Simulation summary

Within PW91, WSiC2 (P63mc) is found to have a formation energy of 0.26 eV per atom.
NiSe (R3m) was studied in PET-OMat-S (machine-learned potential), where its formation energy equals -0.27 eV per atom. Experimentally, NiSe (phase not stated) has a formation enthalpy of -14.1 kcal/mol, or -0.306 eV/atom (298 K).
AgSn (R-3m) was studied in DFT-PBEsol, where its formation energy equals 0.02 eV per atom.
MgCdGe2As4 (I-4) (1 + 1 superlattice) was studied in SCAN, where its formation energy equals -0.23 eV per atom.
SSe₇Ta₂W₂ (Cm) (1/1 superlattice) was studied in PBE+D3(BJ), where its formation energy equals -0.72 eV per atom.
Within MACE-MPA-0 (machine-learned potential), TaNb2C3 (Cm) is found to have a formation energy of -0.22 eV per atom.
CuNbO₃ (R-3c) was studied in DFT (LDA), where its formation energy equals -2.26 eV per atom.
MnO₃Ru (R3c) was studied in DFT-PBE, where its formation energy equals -1.19 eV per atom.
MgSe₄Sn₂Zn (Pm) (2/2 superlattice) was studied in DFT-PBEsol, where its formation energy equals -0.56 eV per atom.
LuO₃Sc (P3m1) was studied in WC (remark: doubtful: it includes the strain energy of another functional's geometry), where its formation energy equals -3.62 eV per atom.
Within MACE-MPA-0+D3(BJ) (machine-learned potential), AgCuIn₂S₄ (P-4m2) (2/2 superlattice) is found to have a formation energy of -0.51 eV per atom.
O₃PbZr (P4mm) was studied in SevenNet-l3i5 (machine-learned potential), where its formation energy equals -2.42 eV per atom.
Within DFT (r2SCAN), ordered Na₀.₅Li₀.₅Se (P3m1) is found to have a formation energy of -0.98 eV per atom.
AuPd₂ (P-3m1) was studied in DFT-PBEsol, where its formation energy equals -0.03 eV per atom.
Within PET-OMAD-S+D3(BJ) (machine-learned potential), Cs2Ca2Br3Cl3 (P-3m1) (2 + 2 superlattice) is found to have a formation energy of -2.32 eV per atom.
Within DFT-PBEsol, YScIn2Al2N6 (P3m1) (2 + 2 superlattice) is found to have a formation energy of -0.93 eV per atom.
AsGePSn (Cm) was studied in DFT-PBEsol, where its formation energy equals -0.01 eV per atom.
CoNiTe₄ (P-3m1) (2/2 superlattice) was studied in MACE-MPA-0 (machine-learned potential), where its formation energy equals -0.25 eV per atom.
A sheet of S₂Sn was studied in PBE+D3(BJ), where its formation energy equals -0.45 eV per atom.
Within DFT-PBEsol, Pd2CoNiGe2Si2 (Pm) (1 + 1 superlattice) is found to have a formation energy of -0.46 eV per atom.
F₄SrZn (P4/mmm) was studied in SevenNet-l3i5 (machine-learned potential), where its formation energy equals -3.01 eV per atom.
A sheet of Sb₂Se₂Te was studied in PET-MAD-S 1.6+D3(BJ) (machine-learned potential), where its formation energy equals -0.18 eV per atom.
CdHg₄MgSe₆ (C2) (2/2 superlattice) was studied in MACE-MPA-0 (machine-learned potential) (remark: doubtful: it relaxed to a cell whose proportions differ from the given one's by over 8%), where its formation energy equals -0.40 eV per atom.
Within PET-OMAD-S (machine-learned potential), BiLa₂ (I4/mmm) is found to have a formation energy of -0.72 eV per atom.
Within PET-OMat-S (machine-learned potential), Cu₃SeTe (Pm) (2/2 superlattice) is found to have a formation energy of -0.07 eV per atom.
Within MACE-MPA-0 (machine-learned potential), CoCuP4 (P-1) is found to have a formation energy of -0.21 eV per atom.
Within DFT-PBEsol, AlN₃Sc₂ (I4/mmm) is found to have a formation energy of -1.74 eV per atom.
Within DFT (r2SCAN), S₂SeTeZr₂ (Cm) (remark: doubtful: it includes the strain energy of another functional's geometry) is found to have a formation energy of -1.54 eV per atom.
Within rSCAN, a sheet of YInCl2 (remark: doubtful: it includes the strain energy of another functional's geometry) is found to have a formation energy of -1.29 eV per atom.
Al₂Ga₂S₃Se₃ (P1) (1/1 superlattice) was studied in DFT (LDA) (remark: doubtful: it includes the strain energy of another functional's geometry), where its formation energy equals -0.78 eV per atom.
Within DFT-PBE, Hf₂N (P4₂/mnm) is found to have a formation energy of -1.25 eV per atom.
Within DFT (LDA), Ge₃S₂Se₂Sn (Pm) (1/1 superlattice) (remark: doubtful: it includes the strain energy of another functional's geometry) is found to have a formation energy of -0.32 eV per atom.